Calculated properties

Within r²SCAN+rVV10, RuCp2 adsorbed on bare rutile GeO2(110) (coverage 0.93 per nm², intact) is found to have a length of the shortest adsorbate-to-surface C-Ge bond of 2.07 Å, a largest adsorption-induced change in C-H bond length of 0.121 Å, a largest C-C bond length change upon adsorption of 0.049 Å and a largest adsorption-induced change in Ru-C bond length of 0.045 Å.